First-principles data

DFT (PBEsol) gives L21 Co2FeSi (remark: doubtful) a polycrystalline transverse sound velocity of 3.375 km/s and a Debye characteristic temperature from elastic data of 511.1 K.